DFT results

We ran HSE06 on Sn2Si2Ge (R3m) and found that its energy of mixing from Sn2Si3 and Sn2Ge3 in the R3m structure is 12.16 meV/atom.